Ta2NbMo3 (space group P4/mmm) / DFT-r2SCAN / E_f -0.18 eV atom⁻¹
monoclinic I6InY (space group #5), two-dimensional (2D) nanosheet, number of layers: 1 / DFT-r2SCAN (remark: doubtful: it includes the strain energy of another functional's geometry) / E_f -1.29 eV atom⁻¹